## Li2TaNbO6 (R-3), +0.8% equibiaxial strain in (0001)
GGA-PBEsol results
strain normal to the (0001) plane: -0.576 %

## TiMo3N4 (P-3m1), +2% biaxial strain in the (0001) plane
GGA-PBE results
density of states within about 0.2 eV of the Fermi level: 0.424 states/eV per atom

## ordered Zr0.5Ti0.5Si2 (Amm2), at p = 8 GPa
GGA-PBE results
density of states within about 0.2 eV of the Fermi level: 0.217 states/eV per atom

## InAlSe3 (P63/mmc), at p = 6 GPa
GLLB-SC results
calculated band gap: 1.04 eV

## Cd2V2O7 (Fd-3m)
PET-OMat-S+D3(BJ) (machine-learned potential) results
remark: without LO-TO splitting
top optical phonon: 802 cm-1

## WNiCuAl (P4mm)
EAM (force field) results
remark: doubtful: it relaxed to a cell whose proportions differ from the given one's by over 8%
volume: 14.0 Å³/atom

## PbSn (R-3m)
GGA-PBE results
lattice constant a: 3.473 Å
lattice constant c: 17.29 Å
density: 8.986 g/cm³
mean distance to the nearest neighbour: 3.473 Å
shortest distance from Sn to its first shell of neighbours: 3.473 Å
longest distance from Sn to its first shell of neighbours: 3.511 Å

## Hf3Al3C5 (P63/mmc), -2% equibiaxial strain in (0001)
GGA-PBEsol results
density of states within about 0.4 eV of the Fermi level: 0.081 states/eV per atom
energy relative to the unstrained cell: 15.92 meV/atom
mean in-plane stress, positive in tension: -11.25 GPa

## NiSi (Pmmn)
MACE-MPA-0 (machine-learned potential) results
remark: doubtful: it relaxed to a cell whose proportions differ from the given one's by over 8%
energy relative to the Pnma structure: 50.74 meV/atom

## CaCuOTe (Cmcm)
MACE-MPA-0 (machine-learned potential) results
lowest optical phonon at the zone centre (negative if imaginary): -36.60 cm⁻¹

## Zr2VRu3Si3 (Amm2)
SevenNet-0 (machine-learned potential) results
remark: without LO-TO splitting
top optical phonon: 415 cm-1

## CsO3Cl (P21/m)
PBEsol+D3 results
energy of formation: -1.05 eV/atom
experimental value: CsO3Cl (R3m): formation enthalpy -411.7 kJ/mol (298.15 K)

## Cu2HgHfS4 (I-42m)
GGA-PBEsol results
remark: without LO-TO splitting
top optical phonon: 371 cm-1

## NaLiClBr (R3m), at 1.5 GPa
GW (G0W0 from PBE) results
calculated band gap: 7.16 eV

## matlockite (PbFCl) (P4/nmm), -1.5% equibiaxial strain in (001)
GGA-PBE results
static permittivity: 45.7

## ordered W0.5Mo0.5Se2, sheet, under an in-plane biaxial strain of +1%
GGA-PBEsol results
mean distance to the nearest neighbour: 2.524 Å
height between the outermost atoms: 3.314 Å
shortest distance from W to its first shell of neighbours: 2.523 Å
longest distance from W to its first shell of neighbours: 2.528 Å

## InAl5N6 (P3m1), at p = 5 GPa
GGA-PBEsol results
remark: without LO-TO splitting
top optical phonon: 862 cm-1

## AlMoCo4 (F-43m)
GGA-PBEsol results
volume: 11.4 Å³/atom

## LiLaAg2 (P4/mmm), uniaxially strained by +1.6% along [110]
rSCAN results
volume: 23.4 Å³/atom

## CuGaPCl (R3m), +4.5% uniaxial strain along [0001]
PET-MAD-S 1.6 (machine-learned potential) results
lowest optical phonon at the zone centre (negative if imaginary): 41.66 cm⁻¹

## sinoite (Si2N2O)
DFT-LDA results
calculated band gap: 4.89 eV

## SnGe2Te3 (Cm), -2% equibiaxial strain in (100)
GGA-PBE results
calculated band gap: 0.16 eV

## Li8TiO6 (R-3)
GGA-PBE results
calculated smallest direct gap: 3.495 eV

## Sc2GaAl3N6 (Cm)
SevenNet-l3i5 (machine-learned potential) results
remark: without LO-TO splitting
top optical phonon: 785 cm-1

## In3AlGa2N6 (P31m)
r2SCAN meta-GGA results
calculated band gap: 0.95 eV

## GeSiO4 (C2), C2 order with 12% unlike pairs
GGA-PBE results
lattice constant a: 5.113 Å
lattice constant b: 8.944 Å
lattice constant c: 17.14 Å
β of the conventional cell: 90.90 °

## MgCdSe2 (I-42d)
revPBE+D3(BJ) results
energy of formation: -0.85 eV/atom

## ordered Co2Si0.75Ge0.25 (Pm), +0.5% equibiaxial strain in (001)
GGA-PBE results
lattice constant a: 4.955 Å
lattice constant b: 3.755 Å
lattice constant c: 7.058 Å
density: 7.945 g/cm³
mean distance to the nearest neighbour: 2.322 Å
shortest distance from Ge to its first shell of neighbours: 2.341 Å

## Ge3P4 (P31c)
GGA-PBEsol results
density: 3.813 g/cm³
mean distance to the nearest neighbour: 2.338 Å
lattice constant a: 9.839 Å
lattice constant c: 7.102 Å
mean distance from the P site to its 3 nearest neighbours: 2.363 Å

## NiRu (Pm-3m), at 1.5 GPa
GGA-PBEsol results
density of states within about 0.2 eV of the Fermi level: 1.119 states/eV per atom
mean Fermi velocity: 4.293 10⁵ m/s
elastic constant C11: 255.0 GPa
elastic constant C12: 312.6 GPa
elastic constant C44: 212.5 GPa

## WMo (Cmmm), -3% biaxial strain in the (001) plane
GGA-PBEsol results
longest distance from Mo to its first shell of neighbours: 2.742 Å
strain normal to the (001) plane: 2.561 %

## ordered Sn0.625Ge0.375O (Imm2)
r2SCAN+rVV10 results
lattice constant a: 5.222 Å
lattice constant b: 5.239 Å
lattice constant c: 18.60 Å
density: 6.132 g/cm³
mean distance to the nearest neighbour: 2.106 Å
shortest distance from Ge to its first shell of neighbours: 2.056 Å